Calculated properties

Task: estimate the r2SCAN+rVV10 result for Pb2Sn2S3Se (R-3m) (-4.5% uniaxial strain along [0001]).
Answer: volume per atom 25 Å3/atom

Task: estimate the DFT (r2SCAN) result for TiTa<sub>4</sub>Mo (C2/m) (uniaxial strain ∥ [100]: +1.5%).
Answer: volume per atom 17 Å3/atom

Q: What does DFT (r2SCAN) give for Rh<sub>2</sub>Cu<sub>3</sub> (I4/mmm) (at 4 gigapascals)?
A: The volume per atom is 12 Å3/atom.

Q: What does DFT-PBEsol give for TlSbTeO6 (P312) (-2% biaxial strain in the (0001) plane)?
A: The strain energy is 9.683 meV/atom and the mean in-plane stress σ<sub>∥</sub> (positive = tensile) is -4.724 GPa.

Q: What does hybrid DFT (HSE06) give for In<sub>3</sub>AlSbAs<sub>3</sub> (R3m)?
A: The calculated E<sub>g</sub> is 0.5 eV.

Task: estimate the DFT (r2SCAN) result for PtCoNi<sub>2</sub>Si<sub>2</sub> (P4mm) (remark: doubtful: a missing or small moment may come from starting with too little spin, or none).
Answer: volume per atom 12 Å3/atom

Q: What does DFT-PBEsol give for Zr2Mo2CN (P2/m)?
A: The lowest Γ-point phonon frequency excluding acoustic modes (imaginary reported as negative) is 122.0 cm⁻¹, the electron-phonon coupling constant λ is 0.341 and the electron mean free path (EMFP) at 300 K is 6.428 nm.

Q: What does BEEF-vdW give for HfNbP (P-62m)?
A: The volume per atom is 17 Å3/atom.

Task: estimate the DFT (r2SCAN) result for Ba<sub>2</sub>ScTaO<sub>6</sub> (P4/mmm) (remark: without LO-TO splitting).
Answer: highest phonon wavenumber at q = 0 (without LO–TO splitting) 789 cm⁻¹

Task: estimate the vdW-DF-cx result for LiHf<sub>2</sub>N<sub>3</sub> (P-3m1).
Answer: volume per atom 11 Å3/atom

Task: estimate the LAK result for Y<sub>3</sub>HfO (Pm-3m).
Answer: E<sub>form</sub> -1.1 eV per atom

Q: What does WC give for SnNiSb (F-43m)?
A: The calculated E<sub>g</sub> is 0.0 eV.